When a Zn atom (bonded to 4 O at 1.91 to 2.03 Å) in amorphous InZnO_x (In/Zn = 1/2) (defect-free, quenched sample 3) is calculated with HSE06 on r²SCAN geometries (remark: such values missed their lab check; a learned potential made the glass), the C_Q(⁶⁷Zn) is 20.3 MHz.

We ran DFT-r2SCAN on a Zn atom (bonded to 4 O; 3.72 Å from the defect) at an O vacancy (charge 0; the missing O was bonded to 2 Ga and 1 Zn; nearest metals Ga at 1.5 Å, Ga at 1.7 Å, Zn at 2.6 Å, Zn at 3.2 Å and Ga at 3.6 Å) in amorphous GaZnO_x (Ga/Zn = 2/1) (remark: such values missed their lab check; a learned potential made the glass; the sign means little, as η is near 1) and found that its C_Q(⁶⁷Zn) is -12.9 MHz and its η (EFG) is 1.

We ran DFT-r2SCAN on a Zn atom (neighbours O at 1.93, 1.95, 1.95 and 2.06 Å; nearest metal Ga at 2.88 Å; 2.94 Å from the defect) at interstitial H (charge +1; as a hydroxyl; nearest metals Ga at 2.4 Å, Zn at 2.6 Å, Zn at 2.9 Å, Ga at 3.2 Å and Zn at 3.2 Å) in amorphous Ga-Zn oxide (Ga:Zn = 1:1) (remark: such values missed their lab check; a learned potential made the glass; includes a lasting rearrangement of the glass) and found that its C_Q(⁶⁷Zn) is 14.6 MHz and its η (EFG) is 0.78.

We ran LAK on r²SCAN geometries on a Zn atom (bonded to 4 O; 2.90 Å from the defect) at an O vacancy holding one H (charge -1; as H on metal; the missing O was bonded to 1 In, 1 Ga and 1 Zn; nearest metals Ga at 1.7 Å, Zn at 1.7 Å, In at 2.4 Å, Ga at 2.6 Å and In at 2.9 Å) in InGaZnO4 with an amorphous structure (remark: such values missed their lab check; a learned potential made the glass; it may ionize in a larger cell; metals trap two of the electrons, and in HSE06 such forms are almost never as stable as charge +1) and found that its C_Q(⁶⁷Zn) is 16.4 MHz.

When a Zn atom (neighbours O at 1.97, 1.97 and 2.03 Å; H at 1.61 Å; nearest metal Zn at 2.76 Å; 1.61 Å from the defect) at interstitial H (charge -1; as H on metal; nearest metals Zn at 1.6 Å, Zn at 1.7 Å, Ga at 3.3 Å, Zn at 3.4 Å and Zn at 3.5 Å) in amorphous GaZnO_x (Ga/Zn = 1/5) is calculated with LAK on r²SCAN geometries (remark: such values missed their lab check; a learned potential made the glass; usually not the lowest form at this charge; includes a lasting rearrangement of the glass), the C_Q(⁶⁷Zn) is 24.4 MHz and the η (EFG) is 0.60.

We ran DFT-r2SCAN on a Zn atom (bonded to 3 O at 1.89 to 1.96 Å) in amorphous GaZnO_x (Ga/Zn = 1/2) (defect-free, quenched sample 6) (remark: such values missed their lab check; a learned potential made the glass) and found that its C_Q(⁶⁷Zn) is 48.2 MHz and its η (EFG) is 0.36.

When a Zn atom (bonded to 3 O and 1 H; to 4 O without the defect; 2.00 Å from the defect) at an O vacancy holding two H (charge +2; as one H on metal and a hydroxyl; the missing O was bonded to 2 In and 2 Zn; nearest metals In at 1.9 Å, Zn at 2.1 Å, Zn at 2.2 Å, Ga at 3.1 Å and In at 3.2 Å) in amorphous In-Ga-Zn-O (In:Ga:Zn = 1:1:4) is calculated with HSE06 on r²SCAN geometries (remark: such values missed their lab check; a learned potential made the glass), the C_Q(⁶⁷Zn) is 38.0 MHz.

When a Zn atom (bonded to 4 O at 1.94 to 2.07 Å) (the higher in coupling of 2 such) in amorphous InZnO_x (In/Zn = 1/3) (defect-free, quenched sample 5) is calculated with HSE06 on r²SCAN geometries (remark: such values missed their lab check; a learned potential made the glass), the C_Q(⁶⁷Zn) is 29.1 MHz.

When a Zn atom (bonded to 4 O; 2.27 Å from the defect) at interstitial H (charge -1; as a hydroxyl; nearest metals Zn at 2.3 Å, Zn at 2.3 Å, Zn at 2.5 Å, Zn at 2.5 Å and In at 2.6 Å) in amorphous InZnO_x (In/Zn = 1/5) is calculated with LAK on r²SCAN geometries (remark: such values missed their lab check; a learned potential made the glass; it may ionize in a larger cell; metals trap two of the electrons, and in HSE06 such forms are almost never as stable as charge +1), the C_Q(⁶⁷Zn) is -6.2 MHz.

We ran DFT-r2SCAN on a Zn atom (bonded to 4 O; 3.81 Å from the defect) at interstitial H (charge -1; as H on metal; nearest metals Zn at 1.7 Å, Zn at 1.7 Å, Ga at 2.9 Å, Zn at 3.1 Å and Ga at 3.4 Å) in amorphous In-Ga-Zn-O (In:Ga:Zn = 1:3:6) (remark: such values missed their lab check; a learned potential made the glass; usually not the lowest form at this charge) and found that its C_Q(⁶⁷Zn) is -18.6 MHz and its η (EFG) is 0.73.